Compound & Space group & measured & Functional & Remark & Enthalpy of formation [eV per atom] \\
\hline
In$_2$Cd$_2$Zn$_3$S$_8$ & F222 & - & PBEsol+D3 & doubtful: it includes the strain energy of another functional's geometry & -0.72 \\
Sn8SSe3Te4 & R-3m & - & r2SCAN & - & -0.33 \\
BaSnF6 & R-3m & - & PBEsol+D3 & doubtful: it includes the strain energy of another functional's geometry & -3.29 \\
CdIn2PbO6 & R3 & - & LDA & - & -1.49 \\
Hf$_5$Ta$_2$ & I4/mmm & - & r²SCAN+D3(BJ)-ATM & - & 0.12 \\
Pt$_3$SnS$_4$Se$_2$Te$_2$ & Cm & - & r²SCAN+D3(BJ) & - & -0.44 \\
La2Cu2GeSn & P-6m2 & - & PET-OMAD-S (machine-learned potential) & - & -0.63 \\
Ga$_2$Sc$_3$N$_5$ & R$\bar{3}$m & - & r²SCAN+rVV10 & - & -1.44 \\
YBa$_3$ & P$\bar{6}$m2 & - & HSE06 & - & 0.22 \\
HfZrGeP & R3m & - & LAK & - & -0.91 \\
Gd3Pd2Rh4In3 & Imm2 & - & PBEsol & - & -0.70 \\
SnGeSi4 & P3m1 & - & LDA & doubtful: it includes the strain energy of another functional's geometry & 0.10 \\
MoTi$_3$ & Immm & - & MS0 & doubtful: it includes the strain energy of another functional's geometry & -0.04 \\
GaCsTe$_2$ & P$\bar{1}$ & - & vdW-DF3-opt2 & - & -0.73 \\
SrCO$_3$ & R3m & SrCO3 (Pnma): formation enthalpy = -1220.1 kJ/mol (298 K) & r2SCAN & - & -2.46 \\
Al$_2$CaS$_4$ & P$\bar{4}$2m & - & PBEsol+D3(BJ) & - & -1.50 \\
CdZnHgSe$_3$ & Cc & - & r2SCAN & - & -0.61 \\
In$_2$Te$_3$ & I4$_1$md & In2Te3 (F-43m): formation enthalpy = -47 kcal/mol (298 K) & LDA & - & -0.24 \\
ZrV2Al2 & P4/mbm & - & r2SCAN & - & -0.17 \\
InCu$_6$Sb & P$\bar{6}$m2 & - & HSE06 & doubtful: it includes the strain energy of another functional's geometry & -0.03 \\
Rh$_4$Nb$_4$SbP$_3$ & P$\bar{4}$3m & - & r²SCAN+rVV10 & - & -0.47 \\
FrPb2F5 & I4/mmm & - & MS0 & - & -2.36 \\
Au$_3$La$_4$Ge & Pmm2 & - & r2SCAN & - & -0.90 \\
PbSr$_2$Se$_3$ & P$\bar{3}$m1 & - & AM05 & - & -1.52 \\